Task: estimate the hybrid DFT (HSE06) result for CrSb2F12 [P-1].
Answer: magnetic moment 0.27 μB per atom

Q: What does optB88-vdW give for alpha′-Ag3In [Pm-3m]?
A: The mean Fermi velocity is 11.82 10⁵ m/s.